Calculated properties

Zn5S3Se2 (R3m, rhombohedral), -1.2% uniaxial strain along [1-100] | Stillinger-Weber (force field) | average volume per atom: 20.9 Å3/atom
Y3ScCu4 (Im-3m, cubic), +0.5% biaxial strain in the (111) plane | DFT (PBEsol) | average volume per atom: 19.3 Å3/atom
Na2TaNbO6 (P4/m, tetragonal) | MACE-MPA-0 (machine-learned potential) | bulk modulus B: 132 GPa
Fe5Co2Pt2Ni (P4/mmm, tetragonal), -1% uniaxial strain along [110] | DFT (r2SCAN) | net spin moment: 1.95 μ_B/atom
AlCu2InO4 (C2/m, monoclinic) | DFT (PBEsol) | D_calc: 5.855 g/cc | mean distance to the closest neighbouring atom: 1.887 Å | cell parameter a: 11.52 Å | lattice constant b: 3.053 Å | c lattice constant: 5.425 Å | conventional unit-cell parameter β: 98.25 deg
KCuO (I4/mmm, tetragonal) | DFT (PBEsol) | heat of formation: -0.99 eV/atom
CaPbTi2O6 (P4mm, tetragonal) | DFT (LDA) | computed energy band gap: 1.96 eV
In3Ga2Al3P8 (Cm, monoclinic), +0.75% biaxial strain in the (001) plane | DFT (PBEsol) (remark: doubtful) | average electron effective mass: 0.42 m0
ZrMo3N4 (P-3m1, trigonal) | DFT (PBEsol) | stiffness matrix element C33: 760.3 GPa | stiffness matrix element C44: 261.9 GPa | ν (Hill average): 0.234 | polycrystalline P-wave velocity: 8.482 km s⁻¹ | S-wave velocity of the polycrystalline material: 4.997 km s⁻¹ | Debye temperature from elastic constants: 758.2 K
CoRuTa4 (P4/mmm, tetragonal) | DFT (PBEsol) | average volume per atom: 17.9 Å3/atom
C3Si (P-4m2), -1% biaxial strain in the (001) plane | RPBE (remark: without LO-TO splitting) | highest-frequency Γ mode without LO–TO splitting: 1039 cm⁻¹
CrMoN2 (Pmm2) | MACE-MPA-0 (machine-learned potential) | G_VRH: 164.0 GPa | VRH Young's modulus: 424.9 GPa | ν (Hill average): 0.295 | polycrystalline P-wave velocity: 8.386 km s⁻¹ | S-wave velocity of the polycrystalline material: 4.519 km s⁻¹ | Debye temperature from elastic constants: 719.5 K